Calculated properties

With PET-OMat-S (machine-learned potential), we obtain for Cs2PbGeI6 (space group Fm-3m) (+1% biaxial strain in the (001) plane) a strain energy of 1.196 meV atom⁻¹ and an average of the two in-plane principal stresses (tension taken as positive) of 0.391 GPa.
With rigid-ion Morse (force field), we obtain for BaCaTi2O6 (space group P4mm) (+1% biaxial strain in the (001) plane) (remark: doubtful: it relaxed to a cell whose proportions differ from the given one's by over 8%) a strain energy of 1.850 meV atom⁻¹ and an average of the two in-plane principal stresses (tension taken as positive) of 2.418 GPa.
Calculations on Sn₅Ge₆Si₃ (space group R3m, no. 160) (-1.5% equibiaxial strain in (0001), other strain components zero) with PET-OMat-S+D3(BJ) (machine-learned potential) yield a strain energy of 4.917 meV atom⁻¹ and an average of the two in-plane principal stresses (tension taken as positive) of -2.068 GPa.
Calculations on hexagonal GeSb₄Te₇ (space group P3̄m1, no. 164) ([112̄0]–[0001] shear strain: +6.75%) with rev-vdW-DF2 yield a strain energy of 13.50 meV atom⁻¹ and a shear stress component of 1.766 GPa.
With PET-OMAD-S (machine-learned potential), we obtain for LiFeP (space group P4/nmm) (+1.5% uniaxial strain along [110]) a strain energy of 1.440 meV atom⁻¹ and a uniaxial tensile stress (negative in compression) of 2.316 GPa.
With PBE, we obtain for an atomically thin sheet of ZrSnS₂Se₂ (uniaxial strain ε_xx = -1%, x ∥ shortest lattice vector) a strain energy of 0.879 meV atom⁻¹ and a uniaxial stress (tension positive) of -0.657 N/m.
Calculations on In₂AlSbAs₂ (space group P3m1, no. 156) (+1.6% equibiaxial strain in (0001), other strain components zero) with PET-OMat-S+D3(BJ) (machine-learned potential) yield a strain energy of 5.232 meV atom⁻¹ and an average of the two in-plane principal stresses (tension taken as positive) of 1.770 GPa.
Calculations on GeTiO₄ (space group P3̄m1, no. 164) (+1.5% [112̄0] uniaxial strain) with rigid-ion Morse (force field) yield a strain energy of 1.267 meV atom⁻¹ and a uniaxial tensile stress (negative in compression) of 1.227 GPa.